| Formula | Case | Method | min. optical phonon freq. at Γ (imag. as negative) [cm-1] |
|---|---|---|---|
| rock salt scandium monosulfide | -1.5% uniaxial strain along [001] | r2SCAN | 311.4 |
| 1T-tin(IV) selenide | +1.12% shear strain between [11-20] and [0001] | r2SCAN+D3(BJ) | 122.2 |